Simulation summary

GaNNb3 (space group Cmcm, no. 63), -1.6% (001) biaxial strain | hybrid DFT (HSE06) | volume per atom 14.0 Å^3/atom
C8H26Al2N4 (space group P-1, no. 2), at p = 4.5 GPa | rVV10 | volume per atom 6.8 Å^3/atom
Be3Pb3S2Se4 (space group Cm, no. 8), [010] axis strained uniaxially by -1.5% | DFT-PBEsol | volume per atom 24.1 Å^3/atom
Hg2Pb2SSe3 (space group R3m, no. 160) | DFT (r2SCAN) | volume per atom 32.9 Å^3/atom
SbSe3Te (space group P21/m, no. 11), at p = 6 GPa | OFR2 | volume per atom 24.2 Å^3/atom
MoS3 (space group P63) | PET-OMAD-S (machine-learned potential) | volume per atom 19.3 Å^3/atom
CaFeOTe (space group P21/m, no. 11), +1% (001) biaxial strain | DFT (r2SCAN) | volume per atom 20.9 Å^3/atom
CuIn2Ni2 (space group P3m1, no. 156) | r2SCAN-L | volume per atom 16.2 Å^3/atom